W incorporated on the Ge sublattice in zincblende Ge0.5Si0.5 (modeled as ordered, q = -2 defects at 1E20/cm³, no phonon scattering by electrons or holes) was studied in HSE06 (partly with r²SCAN force constants) + T-matrix and Boltzmann transport (remark: the same calculation in r2SCAN missed its lab check on dopants that give free carriers; from a small supercell, whose images affect the defect strongly; the real, disordered material conducts heat much less well), where its average rate of phonon scattering by defects at 0.5 THz equals 0.043 ns⁻¹, its average rate of phonon scattering by defects at 1 THz equals 0.79 ns⁻¹, its average rate of phonon scattering by defects at 1.5 THz equals 6.0 ns⁻¹, its average rate of phonon scattering by defects at 2 THz equals 63 ns⁻¹, its average rate of phonon scattering by defects at 3 THz equals 130 ns⁻¹ and its average rate of phonon scattering by defects at 4 THz equals 72 ns⁻¹.

Within PBEsol (partly with r²SCAN force constants) + T-matrix and Boltzmann transport, Si incorporated on the O sublattice in bixbyite indium(III) oxide (Ia-3) (1E20 defects/cm3 of charge +4, Si shifted off its lattice site (interstitial-like, adjacent vacancy), phonon scattering by carriers not included) (remark: the same calculation in r2SCAN missed its lab check on dopants that give free carriers; the defect's scattering is probably a little low) is found to have an average rate of phonon scattering by defects at 0.5 THz of 1.7 ns⁻¹, an average rate of phonon scattering by defects at 1 THz of 45 ns⁻¹, an average rate of phonon scattering by defects at 1.5 THz of 310 ns⁻¹, an average rate of phonon scattering by defects at 2 THz of 240 ns⁻¹, an average rate of phonon scattering by defects at 3 THz of 200 ns⁻¹ and an average rate of phonon scattering by defects at 4 THz of 170 ns⁻¹.

Within PBEsol (partly with r²SCAN force constants) + T-matrix and Boltzmann transport, Al incorporated on the Zn sublattice in indium gallium zinc oxide (ZnInGaO4) (R3m) (modeled as ordered, q = +1 defects at 1E20/cm³, no phonon scattering by electrons or holes) (remark: the same calculation in r2SCAN missed its lab check on dopants that give free carriers; the defect's scattering is probably a little low; the real, disordered material conducts heat much less well) is found to have an average rate of phonon scattering by defects at 0.5 THz of 0.012 ns⁻¹, an average rate of phonon scattering by defects at 1 THz of 0.21 ns⁻¹ and an average rate of phonon scattering by defects at 1.5 THz of 1.5 ns⁻¹.

Interstitial Mg in cubic diamond (carbon) (N_defect = 1e20 cm^-3, charge state -2, free-carrier scattering omitted) was studied in r²SCAN + T-matrix and Boltzmann transport (remark: this method missed its lab check on dopants that give free carriers), where its average rate of phonon scattering by defects at 4 THz equals 2.0 ns⁻¹, its average rate of phonon scattering by defects at 6 THz equals 21 ns⁻¹, its average rate of phonon scattering by defects at 8 THz equals 300 ns⁻¹, its average rate of phonon scattering by defects at 12 THz equals 250 ns⁻¹, its average rate of phonon scattering by defects at 16 THz equals 230 ns⁻¹ and its average rate of phonon scattering by defects at 24 THz equals 210 ns⁻¹.

Within PBEsol (partly with r²SCAN force constants) + T-matrix and Boltzmann transport, Mn incorporated on the Zn sublattice in zinc oxide (ZnO) (charge state +1, 4 unpaired electrons, free-carrier scattering neglected, defect concentration 1 × 10²⁰ cm⁻³) (remark: the same calculation in r2SCAN missed its lab check on dopants that give free carriers; the defect's scattering is probably a little low; leaves out scattering by the defect's spin or reorientation; from a small supercell, whose images affect the defect strongly; the longest shear waves are probably too slow; sensitive to a small gap between the defect's levels) is found to have an average rate of phonon scattering by defects at 0.5 THz of 0.059 ns⁻¹ and an average rate of phonon scattering by defects at 1 THz of 0.71 ns⁻¹.

Interstitial Fe in BN (F-43m) (charge -1, 1 unpaired electron, no free-carrier scattering, 1e20 defects/cm³) was studied in PBEsol (partly with r²SCAN force constants) + T-matrix and Boltzmann transport (remark: the same calculation in r2SCAN missed its lab check on dopants that give free carriers; the defect's scattering is probably a little low; leaves out scattering by the defect's spin or reorientation; from a small supercell, whose images affect the defect strongly; sensitive to a small gap between the defect's levels), where its average rate of phonon scattering by defects at 3 THz equals 13 ns⁻¹, its average rate of phonon scattering by defects at 4 THz equals 91 ns⁻¹, its average rate of phonon scattering by defects at 6 THz equals 340 ns⁻¹, its average rate of phonon scattering by defects at 8 THz equals 250 ns⁻¹, its average rate of phonon scattering by defects at 12 THz equals 250 ns⁻¹ and its average rate of phonon scattering by defects at 16 THz equals 210 ns⁻¹.

Within PBEsol (partly with r²SCAN force constants) + T-matrix and Boltzmann transport, S on Sb's site in zinc-blende GaSb (F-43m) (charge +1, no free-carrier scattering, 1e20 defects/cm³) (remark: the same calculation in r2SCAN missed its lab check on dopants that give free carriers; the defect's scattering is probably a little low; the host's gap nearly or wholly closes in this functional) is found to have an average rate of phonon scattering by defects at 0.5 THz of 0.044 ns⁻¹, an average rate of phonon scattering by defects at 1 THz of 0.88 ns⁻¹, an average rate of phonon scattering by defects at 1.5 THz of 19 ns⁻¹, an average rate of phonon scattering by defects at 2 THz of 46 ns⁻¹ and an average rate of phonon scattering by defects at 3 THz of 17 ns⁻¹.

C incorporated on the Zn sublattice in zinc telluride (ZnTe) (defect conc. 1E20/cm³, charge 0) was studied in r²SCAN + T-matrix and Boltzmann transport (remark: this method missed its lab check), where its average rate of phonon scattering by defects at 0.5 THz equals 0.34 ns⁻¹, its average rate of phonon scattering by defects at 1 THz equals 12 ns⁻¹, its average rate of phonon scattering by defects at 1.5 THz equals 44 ns⁻¹ and its average rate of phonon scattering by defects at 2 THz equals 45 ns⁻¹.

Within r²SCAN + T-matrix and Boltzmann transport, Pt incorporated on the Al sublattice in α-aluminum oxide (R-3c) (charge state -3, off-center Pt, free-carrier scattering neglected, defect concentration 1×10²⁰ cm⁻³) (remark: this method missed its lab check on dopants that give free carriers; the defect's scattering is probably a little low) is found to have an average rate of phonon scattering by defects at 2 THz of 28 ns⁻¹, an average rate of phonon scattering by defects at 3 THz of 530 ns⁻¹, an average rate of phonon scattering by defects at 4 THz of 180 ns⁻¹, an average rate of phonon scattering by defects at 6 THz of 370 ns⁻¹, an average rate of phonon scattering by defects at 8 THz of 280 ns⁻¹ and an average rate of phonon scattering by defects at 12 THz of 300 ns⁻¹.

Ce on Ga's site in wurtzite GaN (P63mc) (charge +1, no free-carrier scattering, 1e20 defects/cm³) was studied in PBEsol (partly with r²SCAN force constants) + T-matrix and Boltzmann transport (remark: the same calculation in r2SCAN missed its lab check on dopants that give free carriers; the defect's scattering is probably a little low), where its average rate of phonon scattering by defects at 1 THz equals 0.76 ns⁻¹, its average rate of phonon scattering by defects at 1.5 THz equals 7.9 ns⁻¹, its average rate of phonon scattering by defects at 2 THz equals 160 ns⁻¹, its average rate of phonon scattering by defects at 3 THz equals 81 ns⁻¹, its average rate of phonon scattering by defects at 4 THz equals 52 ns⁻¹ and its average rate of phonon scattering by defects at 6 THz equals 43 ns⁻¹.

Within PBEsol (partly with r²SCAN force constants) + T-matrix and Boltzmann transport, interstitial P in monoclinic gallium(III) oxide (N_defect = 1e20 cm^-3, charge state +5, free-carrier scattering omitted) (remark: the same calculation in r2SCAN missed its lab check on dopants that give free carriers; the defect's scattering is probably a little low; the longest shear waves are probably too slow; rough, as a distortion around the defect is nearly unstable) is found to have an average rate of phonon scattering by defects at 1 THz of 410 ns⁻¹.